1. IrW, (110)-oriented film, ~8 Å thick ({100} of the parent cubic lattice), outermost Ir replaced by Co: hybrid DFT (HSE06) density of states within about 0.2 eV of the Fermi level 0.457 states/eV per atom, spin polarisation near the Fermi level -13.75 %, largest spin moment on one atom 1.859 μB
2. Ag₅Ba₃, (110)-oriented film, roughly 9 Å in thickness, outermost Ba sites occupied by La: hybrid DFT (HSE06) density of states within about 0.2 eV of the Fermi level 0.547 states/eV per atom
3. trigonal V₂UO₆ (P3̄1m): DFT (PBEsol) (remark: doubtful) density of states within about 0.2 eV of the Fermi level 0.850 states/eV per atom, spin polarisation near the Fermi level 99.53 %
4. Mg5Cu, (10-10) film, about 9 Å thick ({11-20} on the underlying hexagonal axes), with In for the outermost Mg: TM density of states within about 0.2 eV of the Fermi level 0.430 states/eV per atom